First-principles data

With r²SCAN+D3(BJ), we obtain for orthorhombic In<sub>3</sub>Al<sub>2</sub>As<sub>3</sub>Sb<sub>2</sub> in Imm2 a computed bandgap energy of 0.6 eV.

Calculations on orthorhombic Cd<sub>3</sub>PbS<sub>3</sub>Se in Amm2 with HSE yield a computed bandgap energy of 1.6 eV.

Calculations on rhombohedral MgZr<sub>2</sub>Pt<sub>4</sub>Zn in R-3m with r²SCAN+SOC yield a cell volume per atom of 17 Å3/atom.

Calculations on rhombohedral NaAg<sub>2</sub>InCl<sub>6</sub> in R3 with MACE-MPA-0 (machine-learned potential) (remark: without LO-TO splitting) yield a maximum zone-center phonon frequency (no LO-TO splitting) of 262 cm-1.

Calculations on monoclinic BaAgNiAl<sub>5</sub> in C2/m (+0.75% uniaxial strain parallel to [010]) with PET-MAD-S 1.6 (machine-learned potential) yield an E<sub>strain</sub> of 0.342 meV/atom and a uniaxial stress σ (positive in tension) of 0.757 GPa.

Calculations on orthorhombic Nb<sub>2</sub>Sn<sub>3</sub>Ge in Fdd2 with r²SCAN yield a cell volume per atom of 21 Å3/atom.

Calculations on orthorhombic PdCuAuIn in Pmmm with SCAN+rVV10 yield a computed bandgap energy of 0.0 eV.

With DFT-LDA, we obtain for SnPtTe4 in C2/m a density of states within about 0.2 eV of the Fermi energy of 0.229 states/eV per atom.

With GGA-PBEsol, we obtain for Ga2Al4N3As3 in Cm (+2% uniaxial strain along [010], other dimensions held) a density of states within about 0.4 eV of the Fermi energy of 0.113 states/eV per atom, an E<sub>strain</sub> of 3.356 meV/atom and a uniaxial stress σ (positive in tension) of 3.287 GPa.

Calculations on orthorhombic ScRu<sub>2</sub>BP in Cmcm with GGA-PBEsol yield a heat of formation of -0.7 eV/atom.

Calculations on rhombohedral Rb<sub>2</sub>KAg<sub>3</sub>Sb<sub>2</sub> in R-3m with r²SCAN yield an a-axis length of 6.357 Å, a unit cell dimension c of 22.91 Å, a ρ<sub>calc</sub> of 4.828 g cm⁻³, a mean nearest-neighbour distance of 3.122 Å, a minimum first-shell distance around Rb of 3.649 Å and a maximum distance from Rb to its first-shell neighbors of 4.102 Å.

With GGA-PBEsol, we obtain for Ge3Si3N8 in R3 a m<sub>e</sub>* of 0.36 m_e.

With DFT-LDA, we obtain for tetragonal TlCuSe in P4/nmm a softest optical mode frequency at q = 0 (negative if unstable) of 28.20 cm-1.

Calculations on tetragonal Mn<sub>2</sub>FeGa in P4/mmm with r²SCAN+SOC yield a computed bandgap energy of 0.0 eV.

With PET-OMat-S (machine-learned potential), we obtain for monoclinic Pb<sub>2</sub>CaB<sub>2</sub>Se<sub>6</sub> in C2/m (remark: without LO-TO splitting) a maximum zone-center phonon frequency (no LO-TO splitting) of 721 cm-1.

Calculations on orthorhombic La<sub>4</sub>PtSeS<sub>2</sub> in Cmmm with r²SCAN+SOC (remark: doubtful: it includes the strain energy of another functional's geometry) yield a relative energy E<sub>rel</sub> (reference: P2/m ordering) of -8.612 meV/atom.

With GGA-PBEsol, we obtain for orthorhombic KUCuTe<sub>3</sub> in Cmcm a density of states within about 0.4 eV of the Fermi energy of 1.047 states/eV per atom, an electron spin polarization in an energy window around E<sub>F</sub> of 99.00 %, a highest spin moment of any atom of 2.113 μ_B, a Voigt–Reuss–Hill shear modulus of 9.60 GPa, a Young's modulus (Voigt–Reuss–Hill average) of 25.33 GPa and a Poisson's ratio (Hill) of 0.319.

Calculations on monoclinic Au<sub>3</sub>Cu in P2<sub>1</sub>/m with HSE12s yield a computed bandgap energy of 0.0 eV. Experimentally, Au3Cu (ordered L1_2, Pm-3m) has a band gap of 0 eV (metallic, no gap).

With GGA-PBEsol, we obtain for trigonal AuScSe<sub>2</sub> in P3m1 a m<sub>e</sub>* of 0.17 m_e.

With PET-OMat-S (machine-learned potential), we obtain for monoclinic Pd<sub>3</sub>Si<sub>4</sub> in C2/m ((001) biaxial strain, ε = +1%) an E<sub>strain</sub> of 1.658 meV/atom and a mean in-plane stress σ<sub>∥</sub> (positive = tensile) of 1.675 GPa.

Calculations on tetragonal TaZnAl<sub>2</sub> in P4/mmm with optB88-vdW yield a density of states within about 0.2 eV of the Fermi energy of 0.444 states/eV per atom and an average electron speed at the Fermi level of 5.978 10⁵ m/s.

Calculations on Hg2Cd3Te5 in R3m (+1% biaxial strain in the (11-20) plane) with HSE yield a computed bandgap energy of 0.6 eV.

Calculations on α-cristobalite silica (+1.5% shear, axes [001] and [110]) with rMS-RPBEl yield a m<sub>e</sub>* of 0.56 m_e. When SiO2 (amorphous) is measured, the electron mass is 0.5 m_e (film, tunnelling effective mass, thermally grown thin oxide, Fowler-Nordheim tunnelling).

Calculations on rhombohedral CsDyO<sub>2</sub> in R-3m with GGA-PBEsol yield a cell volume per atom of 18 Å3/atom.

With GFN1-xTB (tight binding), we obtain for tetragonal Pb<sub>3</sub>CdSe<sub>4</sub> in P4/mmm (-4.5% uniaxial strain parallel to [110]) a cell volume per atom of 25 Å3/atom.

Calculations on rhombohedral SrB<sub>2</sub>PtO<sub>6</sub> in R-3 ((0001) biaxial strain, ε = -3.6%) with HSE yield a m<sub>e</sub>* of 1.79 m_e.

Calculations on tetragonal CoB (cobalt monoboride) in I4<sub>1</sub>/amd with DFT-LDA yield a density of states within about 0.2 eV of the Fermi energy of 0.724 states/eV per atom.

With DFT-LDA, we obtain for tetragonal SiPd<sub>2</sub> in I4/mmm (+2.25% shear, axes [100] and [001]) a density of states within about 0.2 eV of the Fermi energy of 0.361 states/eV per atom.

With MACE-MPA-0 (machine-learned potential), we obtain for monoclinic Ga<sub>4</sub>NAs<sub>3</sub> in Cm a cell volume per atom of 20 Å3/atom.

Calculations on tetragonal Na<sub>2</sub>SnBrI<sub>3</sub> in I4mm (at 1.5 GPa) with GGA-PBEsol yield a cell volume per atom of 38 Å3/atom.

Calculations on rhombohedral In<sub>2</sub>Ga<sub>3</sub>AsSb<sub>4</sub> in R3m with r²SCAN yield a cell volume per atom of 30 Å3/atom.

With vdW-DF-C09, we obtain for orthorhombic LuTiNO<sub>2</sub> in Imma (remark: doubtful: the gap is so narrow that the bands may be inverted) an orientationally averaged effective hole mass (harmonic average) of 0.235 m_e.